- Pa3LiRb4Te8 (R-3m): r²SCAN+rVV10 Pa 6d partial density of states at the Fermi level per eV per Pa atom 0.48, Pa 5f partial density of states at the Fermi level per eV per Pa atom 1.74, Te 5s partial density of states at the Fermi level per eV per Te atom 0.005, Te 5p partial density of states at the Fermi level per eV per Te atom 0.040
- Au6BaSi (R-3m): DFT-r2SCAN Ba 5d partial density of states at the Fermi level per eV per Ba atom 0.30, Au 5d partial density of states at the Fermi level per eV per Au atom 0.084, Si 3p partial density of states at the Fermi level per eV per Si atom 0.62
- MoV4 (R-3m): DFT-r2SCAN V 3d partial density of states at the Fermi level per eV per V atom 1.23, Mo 4d partial density of states at the Fermi level per eV per Mo atom 0.50
- Au6Mg5Sc (Immm): DFT-r2SCAN Sc 3d partial density of states at the Fermi level per eV per Sc atom 1.03, Au 5d partial density of states at the Fermi level per eV per Au atom 0.055
- Ag3IrY4 (P4/mmm): DFT-r2SCAN Y 4d partial density of states at the Fermi level per eV per Y atom 0.77, Ir 5d partial density of states at the Fermi level per eV per Ir atom 0.59, Ag 4d partial density of states at the Fermi level per eV per Ag atom 0.067
- Al2PdNb (P4/mmm): DFT-r2SCAN Nb 4d partial density of states at the Fermi level per eV per Nb atom 0.82, Pd 4d partial density of states at the Fermi level per eV per Pd atom 0.15, Al 3p partial density of states at the Fermi level per eV per Al atom 0.18
- Ir9CoW2 (P4/mmm): DFT-r2SCAN W 5d partial density of states at the Fermi level per eV per W atom 0.29, Co 3d partial density of states at the Fermi level per eV per Co atom 0.87, Ir 5d partial density of states at the Fermi level per eV per Ir atom 0.41
- BiP2O7 (P21): DFT-r2SCAN Bi 6s partial density of states at the Fermi level per eV per Bi atom 0.66, Bi 6p partial density of states at the Fermi level per eV per Bi atom 0.019, P 3p partial density of states at the Fermi level per eV per P atom 0.024, O 2p partial density of states at the Fermi level per eV per O atom 0.27